DFT results

BiTeF (P3m1) by RPA@r²SCAN → formation energy -1.14 eV per atom
ordered In0.25Al0.25Ga0.5P (Amm2, orthorhombic), with the lattice vectors of InAlGa2As4 by PBEsol (remark: without LO-TO splitting) → highest zone-center phonon 353 cm⁻¹